Calculated properties

[BLYP] rhombohedral MgZn4S5 (space group R3m, no. 160): CBM effective mass = 0.17 mₑ
[DFT (PBE)] cubic Sr3GeSe4 (space group Pm-3m, no. 221): CBM effective mass = 0.15 mₑ
[DFT (PBE)] rhombohedral HgCd2Zn2S5 (space group R3m, no. 160), +2% biaxial strain in the (0001) plane: CBM effective mass = 0.10 mₑ
[DFT (PBEsol)] TiO2 (space group P42/nmc): CBM effective mass = 0.69 mₑ [experiment: TiO2 (anatase, I41/amd): electron mass = 1 m_e (smallest effective mass, slightly oxygen-deficient)]